Calculated properties

When Cs2LiYBr6 (Fm-3m) is calculated with r2SCAN+rVV10, the number of 5p electrons per cesium atom in filled states is 6.0, the occupied Cs 5p band centre relative to the VBM is -6.51 eV, the number of 4d electrons per yttrium atom in filled states is 1.7, the number of 4p electrons per bromine atom in filled states is 5.6 and the occupied Br 4p band centre relative to the VBM is -1.22 eV.

When tetragonal Sr₂Pd₄AlSn₃ (P4̄m2) is calculated with DFT (r2SCAN), the number of 4d electrons per palladium atom in filled states is 9.4, the occupied Pd 4d band center relative to the Fermi level is -3.31 eV, the number of 3p electrons per aluminum atom in filled states is 2.2, the occupied Al 3p band center relative to the Fermi level is -2.69 eV, the number of 5s electrons per tin atom in filled states is 1.5 and the occupied Sn 5s band center relative to the Fermi level is -7.58 eV.

We ran DFT (r2SCAN) on Mg5In2Ga2 (Cmce) and found that its number of 5s electrons per indium atom in filled states is 1.6, its occupied In 5s band center relative to the Fermi level is -5.18 eV, its number of 5p electrons per indium atom in filled states is 2.7, its occupied In 5p band center relative to the Fermi level is -2.33 eV, its number of 4s electrons per gallium atom in filled states is 1.5 and its occupied Ga 4s band center relative to the Fermi level is -6.43 eV.

We ran DFT (r2SCAN) on Mg3Pd2Ag3 (P-62m) and found that its number of 4d electrons per palladium atom in filled states is 9.7, its occupied Pd 4d band center relative to the Fermi level is -3.12 eV, its number of 4d electrons per silver atom in filled states is 9.9 and its occupied Ag 4d band center relative to the Fermi level is -4.92 eV.

When La2Mg3Sn4 (Cmce) is calculated with DFT (r2SCAN), the number of 5d electrons per lanthanum atom in filled states is 2.3, the occupied La 5d band center relative to the Fermi level is -1.92 eV, the number of 4f electrons per lanthanum atom in filled states is 0.2, the occupied La 4f band center relative to the Fermi level is -1.09 eV, the number of 5s electrons per tin atom in filled states is 1.6 and the occupied Sn 5s band center relative to the Fermi level is -7.15 eV.

When orthorhombic Sc₆Ag₅Sn (Immm) is calculated with DFT (r2SCAN), the number of 3d electrons per scandium atom in filled states is 1.8, the occupied Sc 3d band center relative to the Fermi level is -1.82 eV, the number of 4d electrons per silver atom in filled states is 9.7, the occupied Ag 4d band center relative to the Fermi level is -5.34 eV, the number of 5s electrons per tin atom in filled states is 1.5 and the occupied Sn 5s band center relative to the Fermi level is -7.98 eV.

When monoclinic Mo₆Ni₃IrN₂ (P2₁) is calculated with DFT (r2SCAN), the number of 4d electrons per molybdenum atom in filled states is 5.0, the occupied Mo 4d band center relative to the Fermi level is -3.06 eV, the number of 3d electrons per nickel atom in filled states is 8.8, the occupied Ni 3d band center relative to the Fermi level is -1.95 eV, the number of 5d electrons per iridium atom in filled states is 7.9 and the occupied Ir 5d band center relative to the Fermi level is -3.49 eV.

We ran DFT (r2SCAN) on tetragonal LaIrAsO (P4/nmm) and found that its number of 5d electrons per lanthanum atom in filled states is 1.4, its occupied La 5d band center relative to the Fermi level is -4.63 eV, its number of 4f electrons per lanthanum atom in filled states is 0.2, its occupied La 4f band center relative to the Fermi level is -3.65 eV, its number of 5d electrons per iridium atom in filled states is 7.9 and its occupied Ir 5d band center relative to the Fermi level is -3.80 eV.